First-principles data

Within DFT-r2SCAN, Al4Ag3 (space group R-3m, No. 166) is found to have an interband ε2 (0.5 eV) of 143, an interband ε2 (0.75 eV) of 59, an interband ε2 (1 eV) of 45, an interband ε2 (1.25 eV) of 46, an interband ε2 (1.5 eV) of 44 and an interband ε2 (2 eV) of 26.
Ba2Au6AlBi (space group R-3m) was studied in DFT-r2SCAN, where its interband ε2 (3 eV) equals 8.9 and its interband ε2 (5 eV) equals 4.9.
GaPtMgCa (space group C2/m, No. 12) was studied in DFT-r2SCAN, where its interband ε2 (3 eV) equals 7.1 and its interband ε2 (5 eV) equals 3.8.
Within r²SCAN+rVV10, AuRb3Po (space group P63/m, No. 176) is found to have an interband ε2 (0.5 eV) of 8.5, an interband ε2 (0.75 eV) of 0.12, an interband ε2 (1 eV) of 0.06, an interband ε2 (1.25 eV) of 0.04, an interband ε2 (1.5 eV) of 0.21 and an interband ε2 (2 eV) of 0.58.
Y2Pd3Ge4 (space group Cmce) was studied in DFT-r2SCAN, where its interband ε2 (0.5 eV) equals 84, its interband ε2 (0.75 eV) equals 56, its interband ε2 (1 eV) equals 40, its interband ε2 (1.25 eV) equals 32, its interband ε2 (1.5 eV) equals 26 and its interband ε2 (2 eV) equals 19.
Ta2HfN (space group P4/nmm, No. 129) was studied in DFT-r2SCAN, where its interband ε2 (3 eV) equals 10 and its interband ε2 (5 eV) equals 9.3.
Within r²SCAN+rVV10, HfAu3Te4 (space group P-43m, No. 215) is found to have an interband ε2 (0.5 eV) of 14, an interband ε2 (0.75 eV) of 7.7, an interband ε2 (1 eV) of 3.4, an interband ε2 (1.25 eV) of 1.6, an interband ε2 (1.5 eV) of 0.77 and an interband ε2 (2 eV) of 2.4.
Within DFT-r2SCAN, Zr2B3 (space group Cmcm, No. 63) is found to have an interband ε2 (0.5 eV) of 24, an interband ε2 (0.75 eV) of 31, an interband ε2 (1 eV) of 28, an interband ε2 (1.25 eV) of 23, an interband ε2 (1.5 eV) of 20 and an interband ε2 (2 eV) of 19.